Sr4AlNbO8 (space group P21/c); r2SCAN; electronic dielectric constant 3.64; ionic contribution to the dielectric constant 25.0; refr. index 1.91; birefringence Δn 0.027; normal-incidence reflectivity from ε_∞ 0.097; electronic polarizability volume 22.8 Å³ per formula unit
La2SrS2F4 (space group I4/mmm); r2SCAN; electronic dielectric constant 4.16; ionic contribution to the dielectric constant 9.58; refr. index 2.04; birefringence Δn 0.283; normal-incidence reflectivity from ε_∞ 0.117; electronic polarizability volume 19.9 Å³ per formula unit